Computed values

cesium lithium thorium oxide Cs2Li2ThO4 [C2/m, No. 12]; hybrid DFT (HSE06); m_e*: 0.58 m_0